{"compound": "montroydite (mercury monoxide)", "space_group": "Pnma, No. 62", "method": "HSE06 hybrid DFT", "computed maximum gap around the Fermi energy [eV]": 2.385, "computed occupied-unoccupied gap [eV]": 2.385, "lab value": "band gap 2.21 eV (300 K)"}